DFT results

Q: What does GGA-PBEsol give for wurtzite AlN with In on 33.3% of the cation sites ((0001) film at +1% biaxial strain, one quasi-random Al32In16N48 cell, single domain) (remark: not checked against measurements)?
A: The 33 component of the piezoelectric stress tensor e is 1.47 C/m², the 31 component of the piezoelectric stress tensor e is -0.54 C/m², the 15 component of the piezoelectric stress tensor e is -0.34 C/m² and the effective piezoelectric stress coefficient e31,f of a clamped film is -1.04 C/m².

Task: estimate the GGA-PBEsol result for polar orthorhombic (Pca21) HfO2 with Ti on 3.12% of the cation sites (stress-free, one quasi-random Hf31TiO64 cell, single domain, axis 1 the long one and 3 along the polarization as counted from fluorite) (remark: not checked against measurements).
Answer: 33 component of the piezoelectric stress tensor e -1.40 C/m², 31 component of the piezoelectric stress tensor e -1.80 C/m², 32 component of the piezoelectric stress tensor e -1.54 C/m², 15 component of the piezoelectric stress tensor e -0.30 C/m² and 24 component of the piezoelectric stress tensor e 0.70 C/m²

Task: estimate the HSE result for Gd,Nb-codoped polar orthorhombic ZrO2 (Pca2₁) with 3.12% Gd and 3.12% Nb on the cation sites (stress-free, one quasi-random Zr30GdNbO64 cell, single domain, axis 1 the long one and 3 along the polarization as counted from fluorite) (remark: not checked against measurements).
Answer: 33 component of the piezoelectric stress tensor e -1.50 C/m², 31 component of the piezoelectric stress tensor e -2.29 C/m², 32 component of the piezoelectric stress tensor e -1.88 C/m², 15 component of the piezoelectric stress tensor e -0.36 C/m² and 24 component of the piezoelectric stress tensor e 0.68 C/m²

Q: What does r²SCAN give for hexagonal wurtzite AlN containing scandium on 16.7% of cation sites, arranged as whole columns along [0001] (stress-free, Al40Sc8N48 cell, single domain)?
A: The 33 component of the piezoelectric stress tensor e is 1.95 C/m², the 31 component of the piezoelectric stress tensor e is -0.67 C/m², the 15 component of the piezoelectric stress tensor e is -0.27 C/m² and the effective piezoelectric stress coefficient e31,f of a clamped film is -1.44 C/m².